First-principles data

When Zr₂N₂S in I4/mmm is calculated with PET-OMAD-S (machine-learned potential), the lowest zone-center optical phonon frequency (negative if imaginary) is 43.49 cm⁻¹.